Within PBEsol (partly with r²SCAN force constants) + T-matrix and Boltzmann transport, the point defect W_{i} in Si (neutral, 1e20 defects/cm³) (remark: the same calculation in r2SCAN missed its lab check; from a small supercell, whose images affect the defect strongly) is found to have a lattice thermal conductivity at room temperature with defect scattering from force-constant changes only (defect mass neglected) of 85.1 W m-1 K-1.

An O atom (neighbours Ga at 1.84 Å (which has 4 O), Ga at 1.85 Å (4 O), Zn at 2.05 Å (5 O); 3.44 Å from the defect) at an O vacancy (charge 0; the missing O was bonded to 2 In and 1 Ga; nearest metals In at 1.5 Å, In at 2.0 Å, Ga at 2.9 Å, Ga at 3.2 Å and In at 3.2 Å) in low-density non-crystalline InGaZnO4 (mass density 5.53 g/cm³) (1 eV broadening, energy scale calibrated to ZnO's measured peak) was studied in r²SCAN with half a core hole (remark: such values missed their lab check; a learned potential made the glass), where its onset energy of the oxygen K-edge NEXAFS spectrum at the 0.25 Mb level equals 532.16 eV, its center of gravity of the O K-edge absorption from 528 to 548 eV equals 539.17 eV, its energy position of peak 1 of 4 in the O K-edge X-ray absorption near-edge structure equals 535.1 eV, its energy position of oxygen K-edge XANES peak 2 of 4 equals 537.0 eV, its energy of the 3rd of 4 peaks in the O K-edge XAS spectrum equals 540.1 eV and its 4th peak energy in O K-XANES (of 4 peaks) equals 545.7 eV.

the Si surface vacancy on MnP-structured NiSi(011) with Si termination (ideal cut, lowest-energy termination) was studied in r2SCAN (remark: not checked against measurements; a lower path may exist), where its Vineyard prefactor for hopping across [100] equals 540 THz and its imaginary frequency of the transition state across [100] (absolute value) equals 2.7 THz.

Within r²SCAN+rVV10, the tetragonal polymorph of ZrO2 (P42/nmc) (clamped to the polar phase's (111) plane at +2% biaxial strain, in its own lowest orientation) is found to have a calculated density of 5.971 g/cm^3 and an effective polar vibrational mode frequency of 161 cm^-1.

Within DD-RSH-CAM, vanadium (V, which isn't a vacancy) on Y's site in cubic Y2O3 (Ia-3) (on the 24d site with 6 O neighbours at a mean 2.28 Å) is found to have a V–O nearest-neighbour bond length for charge +2 of 1.71 Å, a V off-site displacement, q = +2 of 0.29 Å, a V–O nearest-neighbour bond length for charge +1 of 1.85 Å, a V off-site displacement, q = +1 of 0.06 Å, a V–O nearest-neighbour bond length for charge 0 of 2.07 Å and a V off-site displacement, q = 0 of 0.02 Å.

CH2N* on Si-terminated Mo3Si(110) was studied in rev-vdW-DF2, where its Bader charge on the adsorbate (net) equals -1.26 e, its Δφ on adsorption at 1.35 nm² per adsorbate equals -0.16 eV and its highest harmonic vibrational frequency of the adsorbate equals 3082 cm^-1.

Within r2SCAN, vacant O site near the boundary between non-crystalline Al2O3 and non-crystalline SiO2 (3.7 Å into the amorphous Al2O3 from interface 1, at a site bonded to 3 Al, Fermi level at the VBM of amorphous Al2O3, against O2 molecules) (remark: one site in one model; includes a wider rearrangement of the stack; not converged with the cell's size; a lower structure may be missing; not checked against measurements) is found to have a formation energy of the defect with charge q = +2 of 1.28 eV.

Within rev-vdW-DF2, the reaction Ru(C2H5)Cp(CO)2* + O* → Ru(C2H4)Cp(CO)2* + OH* on Ru(0001) (remark: this method puts whole depositions too far uphill) is found to have an energy change of the surface reaction, each species adsorbed on its own of -0.80 eV.

Within transition-state theory on rev-vdW-DF2//r²SCAN+rVV10, the reaction Cl* + H* → HCl(g) (recombinative desorption) at an adatom and the nearest rest atom (Ge-Cl and Ge-H) on otherwise clean Si(111)2×2 with adatoms (1.54 nm² cell) (remark: r2SCAN+rVV10 missed its lab check on barriers) is found to have a log k (base 10, s⁻¹), 400 °C of 1.2, a log k (base 10, s⁻¹), 600 °C of 4.0, a log k (base 10, s⁻¹), 800 °C of 5.8 and a log k (base 10, s⁻¹), 1000 °C of 7.0.

Within transition-state theory with Eckart tunneling on ωB97M-V//ωB97X-D3(BJ), the reaction of NbCl5 with CH3OH to form Nb(CH3O)Cl4 and HCl in the gas phase (remark: this method missed its lab check on rates) is found to have a log10 of the reaction efficiency k/k_coll at 100 °C in the high-pressure limit of -4.2, a log10 of the reaction efficiency k/k_coll at 200 °C in the high-pressure limit of -4.3, a log10 of the reaction efficiency k/k_coll at 300 °C in the high-pressure limit of -4.3 and a log10 of the reaction efficiency k/k_coll at 400 °C in the high-pressure limit of -4.3.

The reaction O-H* + MoO2Cl2 → O-MoO2Cl* + HCl at a full inhibitor layer of ethanol (bound by EtOH + OH* → C2H5O* + H2O; 5.9 per nm²) on a-HfO2 with an OH site density of 6.7 sites/nm² (1.19 nm² cell) was studied in r²SCAN+rVV10 (remark: not checked against measurements; a surface atom is drawn up, over an unknown barrier; one patch of a glass that a learned potential made; the separated products may be too high), where its energy of the separated products relative to the separated reactants equals 0.70 eV.

Within r²SCAN+rVV10, a Ru atom (in C5H5Ru; bonded to 5 C, and to N of the surface) of the adsorbed product of the step RuCp2 → Ru(C5H5)* + C5H5* on bare TiN(100) (coverage 0.86 per nm²) (remark: the product may have lower forms) is found to have a smallest bond length d(Ru–C) of 2.23 Å, a longest Ru–C bond of 2.25 Å, an interatomic distance of the Ru-N bond (adsorbate to substrate) of 1.89 Å and a height above the topmost non-hydrogen atom of the adsorbate-free surface of 1.7 Å.

Ordered Ga-for-In substitution (1 per 4 In sites) in InP (F-43m) (neutral In3GaP4 cell of symmetry P-43m, in shear on (111) along [11-2], other stresses relaxed) was studied in RPBE (remark: not checked against measurements; earlier instabilities weren't tested), where its ideal shear strength τ_max (first peak of true stress vs. strain) equals 4.79 GPa, its γ_eng at τ_peak equals 35 % and its relative change in ideal shear strength τ_max vs. the pure host equals 8.6 %.

(111) cleavage through a layer of interstitial H in Rh (Fm-3m) (4.0 H per nm² or 1 per 4 primitive cells of the plane, neutral cell, cut between atomic planes 2.19 Å apart, with H on the relaxed surface after cleaving) was studied in r2SCAN, where its work function (of the face with H) equals 5.20 eV.

Within r²SCAN+rVV10, CO on non-crystalline Al2O3 with 7.2 F per nm² (coverage 0.90 per nm², intact) (remark: one small patch, and a learned potential made the glass; the surface is metastable, as it has a lower form) is found to have a Bader charge on the adsorbate (net, positive for electron loss) of 0.01 e and a vacuum level shift upon adsorption of -0.45 eV.

Within r²SCAN+rVV10, tetragonal ZrO2:In,Nb (P42/nmc, 12.5% In and 12.5% Nb relative to all cations) (stress-free, one quasi-random Zr24In4Nb4O64 cell) (remark: not checked against measurements) is found to have a shortest pseudocubic lattice parameter of 5.079 Å, an intermediate pseudocubic lattice constant of 5.082 Å and a length of the longest pseudocubic cell edge of 5.242 Å.

Within r²SCAN+rVV10, a supported Zn_2 cluster on a single layer of WSe2 (lowest flat-lying form) is found to have a smallest Zn-Zn separation within the cluster of 2.74 Å, a closest contact with a surface Se atom of 3.23 Å, a q_B(cluster) of 0.13 e, a μ_spin(cluster), Hirshfeld of 0.0 μB and an adhesion energy relative to the free cluster frozen in its supported geometry (positive = bound) of 0.50 eV.

Within HSE06, interstitial K in alpha-quartz SiO2 (P3221) (net spin 1 μB at charge 0 and 0 μB at charge -1, in a metastable form at charge -1) (remark: one charge is never the lowest (negative U); such energies were too low in their lab check) is found to have a vertical optical ionization energy, electron to the conduction band, initial charge state -1 of 2.74 eV and a vertical transition energy for radiative hole capture, initial charge state -1 of 5.08 eV.

Within PBEsol, a kink in the [001]-directed step bounding the (110) terrace of Mo (Im-3m) (unreconstructed, from the vicinal (10 5 -1) surface with kinks 7.8 Å apart and terraces 6.6 Å wide, for the Mo atom with 8 neighbours within 3.25 Å) is found to have an outward displacement from the bulk position normal to the vicinal surface of -0.19 Å, a mean signed deviation of bond lengths from their bulk values of -3.0 % and a mean energy of the filled d states (E_F set to zero) of -2.16 eV.

The initial uptake of tetrakis(tert-butoxo)hafnium after the inhibitor bis(dimethylamino)dimethylsilane (100 Pa; a full layer wherever it stays) on clean Ru(0001) compared with amorphous HfO2 with an OH density of 6.7 nm⁻² (precursor at 10 Pa) was studied in transition-state theory on rev-vdW-DF2//r²SCAN+rVV10 (no better than guessing on published processes) (remark: this method missed its lab check on sticking probabilities; first steps on ideal surfaces, not a film's selectivity; one patch of a glass that a learned potential made; this approach missed its lab check on selectivity; uptake on HfO2 is rough; uptake on Ru(0001) may be too high), where its log10 of the uptake selectivity for Ru(0001) over HfO2 (ratio of rates) at 150 °C equals -6.8, its log10 of the uptake selectivity for Ru(0001) over HfO2 (ratio of rates) at 250 °C equals -5.3 and its log10 of the uptake selectivity for Ru(0001) over HfO2 (ratio of rates) at 350 °C equals -4.2.

Within ωB97M(2)//ωB97M-V, the gas-phase reaction Sc(acac)3 → Sc(acac)2(CH3) + CH3C(O)CHCO (acac: acetylacetonate) (remark: the same calculation in ωB97M-V missed its lab check on main-group barriers; the saddle lies below the separated products; a bond opens before this saddle, over an unknown barrier) is found to have an activation enthalpy at 298 K (one step) of 307.0 kJ/mol.

ReO⁻ formation by electron attachment to gas-phase ReOF with loss of a neutral fluorine atom was studied in ωB97M-V//ωB97X-D3(BJ) (remark: not checked against measurements), where its 0 K thermochemical limit for the reaction equals 4.28 eV.

Within CCSD(T)//PBE0-D3(BJ), the gas-phase reaction Fe(CO)4 → Fe(CO)3 + CO (remark: a ground state's spin is unsure; a large T1 diagnostic) is found to have a bond dissociation enthalpy (BDE) at 298 K of 157.9 kJ/mol.

Within rev-vdW-DF2, dissociation of adsorbed SiH3Br into SiH2Br* and H* on Si-terminated t-MoSi2(112) (tetragonal) (remark: not checked against measurements) is found to have an energy change of the surface reaction, each species adsorbed on its own of -1.09 eV.